DFT results

Compound & Symmetry & Method & Result \\
\hline
monoclinic ordered In0.25Ga0.75Sb0.75As0.25 & Cm & DFT (LDA) & polycrystalline shear modulus in the Voigt-Reuss-Hill approximation 31.62 GPa; E_VRH 79.83 GPa; Poisson's ratio (Voigt–Reuss–Hill average) 0.262; empirically estimated Vickers hardness 4.775 GPa; polycrystalline longitudinal sound velocity 4.141 km s⁻¹; transverse wave speed c_T in a polycrystalline solid 2.350 km s⁻¹ \\
ScInGaN3 & Cm & PET-OMAD-S (machine-learned potential) & polycrystalline shear modulus in the Voigt-Reuss-Hill approximation 55.91 GPa; E_VRH 148.9 GPa \\
rhombohedral Nb2CSi & R-3m & PET-MAD-S 1.6 (machine-learned potential) & polycrystalline shear modulus in the Voigt-Reuss-Hill approximation 83.23 GPa; E_VRH 218.9 GPa; elastic modulus C11 287.2 GPa; elastic modulus C12 125.5 GPa; elastic modulus C13 163.4 GPa; elastic modulus C33 303.3 GPa \\
rhombohedral ordered NaTa0.5Nb0.5O3 & R3 & SevenNet-l3i5+D3(BJ) (machine-learned potential) & polycrystalline shear modulus in the Voigt-Reuss-Hill approximation 54.27 GPa; E_VRH 141.6 GPa; elastic modulus C11 216.2 GPa; elastic modulus C12 82.56 GPa; elastic modulus C13 75.77 GPa; elastic modulus C33 186.9 GPa \\
trigonal ordered Sn0.5Si0.5O2 & P-3m1 & SevenNet-0 (machine-learned potential) & polycrystalline shear modulus in the Voigt-Reuss-Hill approximation 25.89 GPa; E_VRH 71.43 GPa; elastic modulus C11 127.9 GPa; elastic modulus C12 74.13 GPa; elastic modulus C13 75.01 GPa; elastic modulus C33 205.1 GPa \\
monoclinic Bi2TiWO8 & C2 & PET-OMat-S+D3(BJ) (machine-learned potential) & polycrystalline shear modulus in the Voigt-Reuss-Hill approximation 57.94 GPa; E_VRH 152.9 GPa; Poisson's ratio (Voigt–Reuss–Hill average) 0.319; polycrystalline longitudinal sound velocity 5.125 km s⁻¹; transverse wave speed c_T in a polycrystalline solid 2.640 km s⁻¹; Debye temperature from elastic constants 374.8 K \\
tetragonal NaAlH4 & I-4m2 & MACE-MPA-0 (machine-learned potential) & polycrystalline shear modulus in the Voigt-Reuss-Hill approximation 8.18 GPa; E_VRH 22.29 GPa; elastic modulus C11 43.41 GPa; elastic modulus C12 23.70 GPa; elastic modulus C13 16.08 GPa; elastic modulus C33 43.88 GPa \\
monoclinic ordered Mg0.75Hg0.25F2 & C2/m & WC & polycrystalline shear modulus in the Voigt-Reuss-Hill approximation 32.80 GPa; E_VRH 85.56 GPa \\